DFT results

a-InGaZnO (In:Ga:Zn = 1:3:2), O atom (neighbours Ga at 1.91 Å (which has 4 O), Zn at 2.00 Å (4 O), In at 2.16 Å (4 O), Zn at 2.22 Å (4 O); 3.09 Å from the defect) at an O vacancy holding one H (charge 0; as H on metal; the missing O was bonded to 2 In and 1 Ga; nearest metals In at 1.7 Å, In at 2.0 Å, Ga at 2.2 Å, Zn at 3.4 Å and Zn at 3.5 Å) by HSE06 on r²SCAN geometries (remark: not checked against measurements; a learned potential made the glass; this form is never the stable one in HSE06) -> Fermi contact coupling A_iso of ¹⁷O -45.1 MHz, ¹⁷O hyperfine tensor eigenvalue closest to zero -38.7 MHz, ¹⁷O hyperfine tensor eigenvalue of second-largest magnitude -39.0 MHz, largest-magnitude principal value of the ¹⁷O hyperfine tensor -57.6 MHz
an isolated pair of neutral Ni and Zr atoms, lowest electronic state found, the interaction energy over the bare nuclei's repulsion by scalar-relativistic r²SCAN (remark: not checked against measurements) -> Coulomb screening function at an internuclear distance of 0.25 Å 0.176, Coulomb screening function at an internuclear distance of 0.3 Å 0.136, Coulomb screening function at an internuclear distance of 0.35 Å 0.106, Coulomb screening function at an internuclear distance of 0.4 Å 0.0845, Coulomb screening function at an internuclear distance of 0.45 Å 0.0678, Coulomb screening function at an internuclear distance of 0.5 Å 0.0550
elementary step CH3CH2CHC* → CH3CHCHC* + H* at the Al/Sc-terminated (111) surface of Al3Sc by rev-vdW-DF2 (remark: not checked against measurements) -> reaction energy E_rxn, non-interacting separate adsorbates 0.20 eV
the reaction Ir(cod)* → Ir* + cod* on Si-terminated IrSi(011) (axes b < a < c), cod: 1,5-cyclooctadiene by rev-vdW-DF2 (remark: this method missed its lab check; only an estimate, as no saddle converged) -> activation energy (Ea) relative to the adsorbed reactant state 2.61 eV
O interstitial defect near the interface between SiO2 and the underlying Si3N4, within amorphous Si3N4, 2.9 Å off interface 1, attached to 2 Si in charge state q = +1, to 2 Si in charge state q = -2 by HSE (remark: one site in one model; the glass itself may hold the carrier; includes a wider rearrangement of the stack; this method missed its lab check) -> thermodynamic transition level ε(+1/0) relative to the valence band maximum of amorphous Si3N4 0.48 eV, (+1/0) charge transition level below the CBM of amorphous Si3N4 3.96 eV, thermodynamic transition level ε(+1/0) relative to the valence band maximum of amorphous SiO2 2.90 eV, (+1/0) charge transition level below the CBM of amorphous SiO2 4.57 eV
gas-phase reaction AsH3 + H2O → AsH2(OH) + H2 by r²SCAN-D4//PBE0-D3(BJ) (remark: not checked against measurements) -> reaction enthalpy ΔHr at T = 298 K 44.7 kJ/mol
the aqueous reaction H2O + H4O4Si2 (SMILES O[Si]1(O)O[SiH2]O1) → Si(OH)3(OSiH2OH), undissociated molecules at 1 mol/L in pure water, no explicit solvent by LC-ωPBE-D3(BJ)/SMD//B3LYP-D4 (remark: checked against only a few measurements) -> free-energy change ΔG from reactants to products at 25 °C -82.0 kJ/mol
surface-bound Al(CH3) on the (0001) facet of cobalt, supercell area of 0.85 nm² by optB88-vdW//rev-vdW-DF2 (remark: not checked against measurements) -> E_form per adsorbate (mean, 1.2 nm⁻², reference states Al(s), CH4(g), H2(g)) -0.75 eV, E_form per adsorbate (mean, 3.5 nm⁻², reference states Al(s), CH4(g), H2(g)) -0.82 eV, E_form per adsorbate (mean, 4.7 nm⁻², reference states Al(s), CH4(g), H2(g)) -0.85 eV, E_form per adsorbate (mean, 5.9 nm⁻², reference states Al(s), CH4(g), H2(g)) -0.85 eV, E_form per adsorbate (mean, 7.1 nm⁻², reference states Al(s), CH4(g), H2(g)) -0.86 eV, E_form per adsorbate (mean, 8.2 nm⁻², reference states Al(s), CH4(g), H2(g)) -0.79 eV
a-InGaZnO (In:Ga:Zn = 4:2:3), O atom (bonded to 4 In at 2.16 to 2.39 Å), quenched sample no. 6, free of defects by r²SCAN (remark: such values missed their lab check; a learned potential made the glass) -> ¹⁷O quadrupolar coupling constant C_Q 2.19 MHz, asymmetry parameter of the nuclear quadrupole interaction 0.30
SiO2 (amorphous, 4.1 surface OH per nm²), C atom (in a molecule with no bond to the surface; bonded to 3 H and N; one of 8 alike) of intact adsorbed Sn(NMe2)4, coverage 0.69 × 10¹⁴ cm⁻² by r²SCAN+rVV10 (remark: one small patch, and a learned potential made the glass; the surface is metastable, as it has a lower form; at best metastable, as a reacted form is lower) -> shortest C–H bond length 1.09 Å, largest bonded C–H distance 1.10 Å, internuclear distance of the carbon-nitrogen bond 1.45 Å, height relative to the topmost heavy atom of the surface before adsorption 3.0 Å
amorphous MoO3 with an OH density of 4.1 nm⁻², as a model of native Mo oxide, reaction O-H* + Hf(NMe2)4 → O-Hf(NMe2)3* + HNMe2 (Hf(NMe2)4 = tetrakis(dimethylamido)hafnium), 10 Pa gas pressure, 1.46 nm² cell by transition-state theory on rev-vdW-DF2//r²SCAN+rVV10 (remark: this method missed its lab check on sticking probabilities; a structure isn't fully relaxed; an electron probably moves on adsorption; an upper limit; its electronic state is in doubt; no saddle was found; one patch of a glass that a learned potential made; the path was followed in a higher electronic state) -> log10 of the site-normalised net rate (s⁻¹) at 150 °C, parallel reactions not considered 4.1, log10 of the site-normalised net rate (s⁻¹) at 250 °C, parallel reactions not considered 4.1, log10 of the site-normalised net rate (s⁻¹) at 350 °C, parallel reactions not considered 4.0, log10 of the site-normalised net rate (s⁻¹) at 450 °C, parallel reactions not considered 4.0
wurtzite ZnO (P63mc), Au on Zn's site, charge +2, spin 1/2, about Cs symmetry, nucleus: Au with 5 O at 2.01 to 2.31 Å, part of the defect, 2.31 Å from the atom with the most spin by HSE (remark: transition-metal guests' couplings missed their lab check; the orbital term is left out, and may be large) -> isotropic HFCC of gold-197 -24.1 MHz, dipolar part T of the ¹⁹⁷Au hyperfine coupling (A∥ = a_iso + 2T) 10.9 MHz